1. Cu substituting for Ta at the (11-22) twin boundary in WC-type TaN, substituting on the most compressed Ta site, one solute atom per 0.84 nm²: r²SCAN (remark: not checked against measurements) solute binding energy relative to a substitutional site in bulk TaN, negative if bound -0.08 eV